At the r2SCAN level, the (110) surface of Fe2CoPt2Ni (P4mm) (3.7 Å film) shows a computed bandgap of 0.00 eV. At the PET-OMat-S (machine-learned potential) level, the Pd_Pt defect (4-fold site) in orthorhombic Pt3CoLa2Ge4 (C222) (on 1 of 9 sublattice sites) shows a substitutional energy of 0.29 eV.